Calculated properties

| Formula | Symmetry | System | Functional | Result |
|---|---|---|---|---|
| GaP | - | Na hopping between interstitial positions, q=+1 | DFT (r2SCAN) | migration barrier (in all three dimensions) 1.13 eV |
| La$_2$Ag$_2$O$_2$TeSe | P4mm | F replacing Se (F$_{\mathrm{Se}}$) | r2SCAN with HSE06 band edges | transition level above valence band (+1/0) 0.89 eV; transition level below conduction band (+1/0) 1.16 eV; transition level above valence band (0/-1) 0.90 eV; transition level below conduction band (0/-1) 1.15 eV |